Simulation summary

compound & system & theory & remark & result \\
\hline
adsorbate-free (100) surface of Si$_{0.5}$Ge$_{0.5}$ with p(2×2)-ordered tilted dimers & Cl atom (in Cl3Ti; bonded to Ti) of reacted TiCl4 (split into Cl3Ti (on Ge and Si) and Cl (on Si)), surface coverage 0.82 nm⁻² & PBEsol ΔSCF on r²SCAN+rVV10 geometries & its lab check passed, but had no case like this; one random arrangement of the alloy; other products may be lower; less sure, as electrons probably drifted into a level that the hole pulls down & Cl 2p3/2 core ionization energy (relative to the vacuum level of the surface with no adsorbate, calibrated using one experimental peak) 203.45 eV \\
Mo(110) surface with a 1/2 ML (2×1) oxygen overlayer in threefold sites & Cl atom (bonded to W; Cl-W 2.29 Å) of intact adsorbed WCl5, surface coverage 0.89 nm⁻² & RPBE ΔSCF on r²SCAN+rVV10 geometries & its lab check passed, but had no case like this; partly dissociated, with a bond stretched by over 18%; at best metastable, as a reacted form is lower; may include a change of magnetic state & Cl 2p3/2 binding energy (referenced to the Fermi level, calibrated to one measured line) 198.01 eV \\
clean (111) facet of bixbyite-structured In$_{2}$O$_{3}$ & Cl atom (bonded to 2 In of the surface) of reacted SiCl4 (split into Cl3Si (on O) and Cl (on In)), surface coverage 0.56 nm⁻² & PBEsol ΔSCF on r²SCAN+rVV10 geometries & its lab check passed, but had no case like this; other products may be lower & Cl 2p3/2 core ionization energy (relative to the vacuum level of the surface with no adsorbate, calibrated using one experimental peak) 203.39 eV \\
bare β-Si3N4(10-10) & Cl atom (bonded to Si of the surface) of reacted BCl3 (split into BCl2 (on N) and Cl (on Si)), coverage 0.76 per nm² & r²SCAN ΔSCF on r²SCAN+rVV10 geometries & its lab check passed, but had no case like this; other products may be lower & Cl 2p3/2 core ionization energy (relative to the vacuum level of the surface with no adsorbate, calibrated using one experimental peak) 205.29 eV \\